First-principles data

When Li$_8$Ba$_2$Bi$_3$Sb in Pm is calculated with PET-OMAD-S+D3(BJ) (machine-learned potential), the bulk modulus B is 31 GPa.

When Hf$_3$AlN in Cmcm is calculated with r²SCAN, the bulk modulus B is 163 GPa. As measured, Hf3AlN (phase not stated) has a bulk modulus of 149 GPa (ceramic).

When Ca$_2$MgZnN in P4/mmm is calculated with PBEsol, the bulk modulus B is 57 GPa.

When Cs$_2$InCrCl$_6$ in Fm-3m is calculated with PBEsol (remark: not the ground state), the bulk modulus B is 23 GPa.

When AgAlTeSe in I2$_1$2$_1$2$_1$ is calculated with PET-OMat-S+D3(BJ) (machine-learned potential), the bulk modulus B is 52 GPa.

When Ag$_2$CdSnS$_3$Se in Cm is calculated with PET-OMat-S+D3(BJ) (machine-learned potential), the bulk modulus B is 55 GPa.

When Cu8SiGe in P4/m is calculated with r²SCAN, the bulk modulus B is 156 GPa.

When MgPbGeSnSe$_4$ in Imma is calculated with PET-OMat-S (machine-learned potential), the bulk modulus B is 51 GPa.

We ran MACE-MPA-0 (machine-learned potential) on Y$_3$LuN$_2$Bi$_2$ in Imma and found that its bulk modulus B is 72 GPa.

We ran EAM (force field) on AgAl7 in R-3m and found that its bulk modulus B is 84 GPa.

We ran PET-OMat-S (machine-learned potential) on PdFeTe$_2$ in P-3m1 and found that its bulk modulus B is 112 GPa.

We ran MACE-MPA-0 (machine-learned potential) on HfAuN in I4/mmm and found that its bulk modulus B is 143 GPa.

When Ca$_4$Ga$_2$N in I4$_1$/amd is calculated with PET-OMAD-S (machine-learned potential), the bulk modulus B is 46 GPa.

We ran PET-MAD-S 1.6 (machine-learned potential) on V$_5$Ga$_2$Si in I4/mcm and found that its bulk modulus B is 172 GPa.

We ran HSE06 on MnCoSi$_2$ in C2/m and found that its bulk modulus B is 262 GPa.

When MoCoNi2Si5 in Imm2 is calculated with PBEsol, the bulk modulus B is 184 GPa.

We ran PBEsol on CoPt$_3$Al$_4$ in R3 and found that its bulk modulus B is 194 GPa.

We ran PBEsol on YNi$_4$ZnSn$_2$ in R-3m and found that its bulk modulus B is 120 GPa.

When Ti$_2$NbFe in Cmmm is calculated with r²SCAN, the bulk modulus B is 165 GPa.

When Ca$_3$Zn$_3$Cd in Imm2 is calculated with PBEsol, the bulk modulus B is 37 GPa.

When FePd5Cu6 in Immm is calculated with MACE-MPA-0 (machine-learned potential), the bulk modulus B is 142 GPa.

When Ba2Y2Ge2O in I4/mmm is calculated with SevenNet-0 (machine-learned potential), the bulk modulus B is 46 GPa.

When Mo$_4$Ru$_5$Rh$_3$Co$_4$ in Fmm2 is calculated with PET-OMat-S (machine-learned potential), the bulk modulus B is 249 GPa.

When Ga13C2 in R-3m is calculated with PET-OMat-S (machine-learned potential), the bulk modulus B is 58 GPa.